DFT results

compound & space group & method & formation energy [eV/atom] \\
\hline
Li2Ti2(PO4)3 & Pbcn & r2SCAN+U & -2.8 \\
Ho$_2$NpRb$_2$Se$_6$ & C2/m & r2SCAN+rVV10 & -1.9 \\
FrKTe & Pnma & r2SCAN+rVV10 & -1.2 \\
Ba$_5$Br$_{12}$Na$_2$ & C2/m & r2SCAN+rVV10 & -2.3 \\
CuInZrSe3 & Cmcm & r2SCAN & -1.0 \\
BaCdGa$_4$O$_8$ & Imm2 & r2SCAN & -2.1 \\
O$_{12}$PbRb$_2$U$_3$ & R-3m & r2SCAN & -2.7 \\
LiAg2CuCl6 & P1 & r2SCAN+U & -0.9 \\
AsCu$_2$La$_2$O$_2$S & P4mm & r2SCAN & -2.1 \\
ordered Sr$_{0.75}$Ca$_{0.25}$Au & Im-3m & r2SCAN & -0.8 \\
AgF$_6$RbRh & P312 & r2SCAN & -2.0 \\
Au$_5$Mn$_3$ & P4/mmm & r2SCAN & -0.3 \\